Crystal	Symmetry	Method	Result
Am2Bi	I4/mmm	r2SCAN+rVV10	ρλ along the worst axis 115 ×10⁻¹⁶ Ω m²; transport spin polarization P$_{t}$ 8 %
Ge2 Ru2 Sm1	No. 139	r2SCAN	Ge NQCC (absolute value) 36.0 MHz; Ge NQR frequency ν$_{NQR}$ (highest line) 6.00 MHz
B3 Mn1 Nb1	No. 63	r2SCAN	average Bader volume of Nb 10.9 Å^3; average Bader volume of Mn 9.5 Å^3; average Bader volume of B 8.2 Å^3
Sb1 Se4 Sr6	No. 63	r2SCAN+rVV10	net spin moment with SOC 0.99 μB per formula unit
Ac1 S4 Tl2 Y1	No. 10	r2SCAN+rVV10	electron DOS mass m$_{de}$ 1.9 mₑ; electron effective density of states (Nc) at 300 K 6.7e+19 per cm³; energy of the next conduction band above the lowest one 0.03 eV; effective hole mass 0.40 mₑ; m$_{dh}$* 0.42 mₑ; valence-band effective DOS at 300 K 6.9e+18 per cm³
K2BeH4	Pnma	r2SCAN	energy above the ground-state hull 0.0 meV atom⁻¹; cohesive energy 2.50 eV atom⁻¹; ρ 1.51 g/cm³
As1 B1 Pt6 Sr2	No. 107	r2SCAN	ρλ along the worst axis 34.6 ×10⁻¹⁶ Ω m²
Ag1 Se2 Y1	No. 156	r2SCAN+rVV10	m$_{e}$* 0.88 mₑ